formula	system	method	remark	saddle-point energy relative to the neutral site and HF at infinite separation [eV]
a regular Si-O bond near the interface of HfO2 on Si(001)	0.4 Å into the Si from interface 1, the upper (001) face of Si against HfO2, total charge 0, reaction: among the atoms of Si-O + HF, a step that breaks Si-O, Hf-O, O-Hf, O-H, Hf-F, Hf-O, O-Hf, Hf-O and Hf-F and forms Si-F, O-H, O-Hf, O-Hf, Hf-O, Hf-O and O-Hf	HSE06	one path at one site in one model; a more direct path may be much lower; may include a change elsewhere in the stack; not checked against measurements	1.93
regular Hf–O bond near the a-HfO₂/monolayer WS₂ interface	2.2 Å into the amorphous HfO2 from interface 1, total charge 0, reaction: Hf-O + HF → Hf-F + H-O	HSE06+D3(BJ)	one path at one site in one model; a doubtful saddle; no saddle lies above both ends; not checked against measurements	0.26
regular Si–N bond in the interfacial region of Si₃N₄ on Si(001)	0.5 Å into the Si from interface 1, total charge 0, reaction: among the atoms of Si-N + HF, a step that breaks F-H and forms Si-F and N-H	HSE06	one path at one site in one model; a more direct path may be much lower; not checked against measurements	0.76
a regular Al-O bond near the interface of Al2SiO5 on GaN(0001)	1.4 Å into the amorphous Al2SiO5 from interface 1, the Ga face, (0001), of GaN against Al2SiO5, total charge 0, reaction: among the atoms of Al-O + HF, a step that breaks O-H, O-Al, O-Al, Al-F, Al-O and Al-F and forms O-H, Al-O, Al-F and Al-O	HSE06	one path at one site in one model; a more direct path may be much lower; an end point may not be fully relaxed; more than one step, with one saddle converged; not checked against measurements	1.58